Calculated properties

Ba$_2$Au$_6$InGe (#12) / r2SCAN / C$_{abs}$/V of a small sphere in water (400–700 nm) 27 μm²/μm³ / C$_{abs}$/V of a small sphere in water (700–1350 nm) 4.7 μm²/μm³
Hf2NiZn (P4/mmm) / r2SCAN / C$_{abs}$/V of a small sphere in water (400–700 nm) 15 μm²/μm³ / C$_{abs}$/V of a small sphere in water (700–1350 nm) 5.9 μm²/μm³
GdAl3C3 (P63/mmc) / r2SCAN / C$_{abs}$/V of a small sphere in water (400–700 nm) 8.3 μm²/μm³ / C$_{abs}$/V of a small sphere in water (700–1350 nm) 2.3 μm²/μm³
BaMgAu2Al2 (P-3m1) / r2SCAN / C$_{abs}$/V of a small sphere in water (400–700 nm) 18 μm²/μm³ / C$_{abs}$/V of a small sphere in water (700–1350 nm) 4.4 μm²/μm³
Sr$_2$MgIn$_8$ (#123) / r2SCAN / C$_{abs}$/V of a small sphere in water (400–700 nm) 12 μm²/μm³ / C$_{abs}$/V of a small sphere in water (700–1350 nm) 2.2 μm²/μm³
ordered CaPd$_2$Sb$_{0.5}$As$_{1.5}$ (#115) / r2SCAN / C$_{abs}$/V of a small sphere in water (400–700 nm) 29 μm²/μm³ / C$_{abs}$/V of a small sphere in water (700–1350 nm) 5.4 μm²/μm³
ZrNb2Ir (F-43m) / r2SCAN / C$_{abs}$/V of a small sphere in water (400–700 nm) 10 μm²/μm³ / C$_{abs}$/V of a small sphere in water (700–1350 nm) 2.9 μm²/μm³
Zr$_2$Cu$_2$Zn$_{15}$ (#166) / r2SCAN / C$_{abs}$/V of a small sphere in water (400–700 nm) 12 μm²/μm³ / C$_{abs}$/V of a small sphere in water (700–1350 nm) 5.4 μm²/μm³
SrLa$_2$Au$_2$ (#127) / r2SCAN / C$_{abs}$/V of a small sphere in water (400–700 nm) 35 μm²/μm³ / C$_{abs}$/V of a small sphere in water (700–1350 nm) 5.7 μm²/μm³
Fe$_4$Pd$_5$Au (#123) / r2SCAN / C$_{abs}$/V of a small sphere in water (400–700 nm) 16 μm²/μm³ / C$_{abs}$/V of a small sphere in water (700–1350 nm) 4.9 μm²/μm³
Ti$_2$AgAu (#51) / r2SCAN / C$_{abs}$/V of a small sphere in water (400–700 nm) 15 μm²/μm³ / C$_{abs}$/V of a small sphere in water (700–1350 nm) 3.6 μm²/μm³
NbMnCoPt (#47) / r2SCAN / C$_{abs}$/V of a small sphere in water (400–700 nm) 8.0 μm²/μm³ / C$_{abs}$/V of a small sphere in water (700–1350 nm) 2.8 μm²/μm³
Ba$_4$RhCuZn$_2$ (#187) / r2SCAN+rVV10 / C$_{abs}$/V of a small sphere in water (400–700 nm) 33 μm²/μm³ / C$_{abs}$/V of a small sphere in water (700–1350 nm) 8.2 μm²/μm³
Zr$_2$V$_3$W (#166) / r2SCAN / C$_{abs}$/V of a small sphere in water (400–700 nm) 10 μm²/μm³ / C$_{abs}$/V of a small sphere in water (700–1350 nm) 3.9 μm²/μm³
Pd$_2$InTe$_3$ (#164) / r2SCAN+rVV10 / C$_{abs}$/V of a small sphere in water (400–700 nm) 17 μm²/μm³ / C$_{abs}$/V of a small sphere in water (700–1350 nm) 3.8 μm²/μm³
Zr$_{10}$Si$_3$Sb$_3$ (#189) / r2SCAN / C$_{abs}$/V of a small sphere in water (400–700 nm) 15 μm²/μm³ / C$_{abs}$/V of a small sphere in water (700–1350 nm) 5.0 μm²/μm³
Sn5SbSe4 (I4/m) / r2SCAN+rVV10 / C$_{abs}$/V of a small sphere in water (400–700 nm) 9.2 μm²/μm³ / C$_{abs}$/V of a small sphere in water (700–1350 nm) 2.7 μm²/μm³
ZrRh$_5$Zn$_2$ (#139) / r2SCAN / C$_{abs}$/V of a small sphere in water (400–700 nm) 10 μm²/μm³ / C$_{abs}$/V of a small sphere in water (700–1350 nm) 3.6 μm²/μm³
Pr$_2$Co$_2$I (#194) / r2SCAN+rVV10 / C$_{abs}$/V of a small sphere in water (400–700 nm) 17 μm²/μm³ / C$_{abs}$/V of a small sphere in water (700–1350 nm) 6.2 μm²/μm³
CrFeRu$_2$ (#123) / r2SCAN / C$_{abs}$/V of a small sphere in water (400–700 nm) 7.8 μm²/μm³ / C$_{abs}$/V of a small sphere in water (700–1350 nm) 3.3 μm²/μm³
CrMnCoSi (#216) / r2SCAN / C$_{abs}$/V of a small sphere in water (400–700 nm) 6.2 μm²/μm³ / C$_{abs}$/V of a small sphere in water (700–1350 nm) 3.0 μm²/μm³
La$_4$YC$_{10}$ (#69) / r2SCAN / C$_{abs}$/V of a small sphere in water (400–700 nm) 59 μm²/μm³ / C$_{abs}$/V of a small sphere in water (700–1350 nm) 4.4 μm²/μm³
Y2Cu2Bi (P4/mbm) / r2SCAN / C$_{abs}$/V of a small sphere in water (400–700 nm) 15 μm²/μm³ / C$_{abs}$/V of a small sphere in water (700–1350 nm) 4.8 μm²/μm³
YRhPd$_2$Ga$_4$ (#166) / r2SCAN / C$_{abs}$/V of a small sphere in water (400–700 nm) 20 μm²/μm³ / C$_{abs}$/V of a small sphere in water (700–1350 nm) 6.5 μm²/μm³